PBEsol gives rhombohedral BiFeO₃ a largest local spin magnetic moment μ_spin of 3.635 μ_B. When it is measured, the ordered moment is 3.8 μB (for Fe, approximate).